{"compound": "thortveitite (Sc2Si2O7)", "space_group": "C2/m", "system": "-1.2% biaxial strain in the (001) plane", "experimental value": "unstrained Sc2Si2O7 (C2/m): refractive index = 1.803 (at 589 nm, greatest principal value)", "method": "r²SCAN", "lowest zone-center optical phonon frequency (negative if imaginary) [1/cm]": 140.4, "direction-averaged optical dielectric constant": 3.334, "polarization-averaged long-wavelength refractive index": 1.826}